Formula; Symmetry; Case; Functional; Remark; Result
rhombohedral Ga2Al5Sb7 (gallium aluminum antimonide); R3m; V_Sb^0 defect (site 7 of 7), simulation box of 42 atoms; HSE06; doubtful; calculated maximum gap around the Fermi energy 0.284 eV
orthorhombic TiV2C2 (titanium vanadium carbide); Immm; (010) slab, 8.0 Å thick film; LDA; doubtful: it includes the strain energy of another functional's geometry; specific surface energy 2.71 J m-2
rhombohedral ZrTi6Ge4 (zirconium titanium germanide); R-3m; (0001) slab, 7.0 Å thick film; PBEsol; -; workfunction 4.67 eV
tetragonal GaAl2N3 (gallium aluminum nitride); I-4m2; (100) slab, 7.8 Å thick film; HISS; -; ionisation energy 6.67 eV
triclinic InGa2As3 (indium gallium arsenide); P1; Ga_i^0 defect, relative to the pure elements, supercell of 36 atoms; r²SCAN; doubtful; E_f 2.87 eV
perovskite SrFeO3; -; Zr_Sr defect, x_Zr = 12.5%; PBEsol; doubtful; spin polarization P close to the Fermi level -38.15 %
orthorhombic intermetallic Ti3NbCo4Cu2; Amm2; -; r²SCAN; -; ΔHf -0.11 eV per atom
rhombohedral ThOHCl; R-3m; V_O^0 defect, relative to the pure elements, supercell of 32 atoms; LDA; doubtful: it includes the strain energy of another functional's geometry; E_f 6.67 eV